PBEsol run on Be2Cd2HgS5 (R3m) (remark: doubtful) finished: average high-frequency dielectric constant = 6.982, average κL at 300 K = 1.511 W/m-K, κL (⊥ c, 300 K) = 2.063 W/m-K, c-axis lattice thermal conductivity at 300 K = 0.406 W/m-K, orientation-averaged phonon thermal conductivity at 300 K for isotopically pure material = 1.522 W/m-K, directionally averaged long-wavelength refractive index = 2.642
PBEsol run on gallium indium phosphide (Ga2In5P7) (Imm2, No. 44) (remark: doubtful) finished: average high-frequency dielectric constant = 11.35, directionally averaged long-wavelength refractive index = 3.369
r2SCAN run on Co2 P2 S1 Se1 (P21, No. 4) finished: average high-frequency dielectric constant = 18.13, directionally averaged long-wavelength refractive index = 4.258
PBEsol run on As1 Cl2 F2 Rb1 (C2, No. 5) finished: average high-frequency dielectric constant = 2.467, directionally averaged long-wavelength refractive index = 1.571
PBEsol run on Br3 Cl1 Ge1 Na2 (Amm2, No. 38) finished: average high-frequency dielectric constant = 3.577, directionally averaged long-wavelength refractive index = 1.891
r2SCAN run on O5 Sc2 Se1 Sr3 (P4/mmm, No. 123), cell parameters taken from Sr3Sc2O5Te finished: average high-frequency dielectric constant = 4.332, directionally averaged long-wavelength refractive index = 2.081, birefringence (ne − no) = 0.000
EV93 run on yttrium gold oxide (YAuO2) (R-3m, No. 166) finished: average high-frequency dielectric constant = 5.146, photon energy at which the absorption coefficient reaches 10 μm⁻¹ = 3.124 eV, 589 nm reflectivity = 18.04 %, real refractive index (589 nm) = 2.477, k at 589 nm = 0.000, real refractive index (193 nm) = 2.130
PBEsol run on barium calcium bismuth fluoride (BaCaBiF) (P4/nmm, No. 129) (remark: doubtful) finished: average high-frequency dielectric constant = 7.412, directionally averaged long-wavelength refractive index = 2.723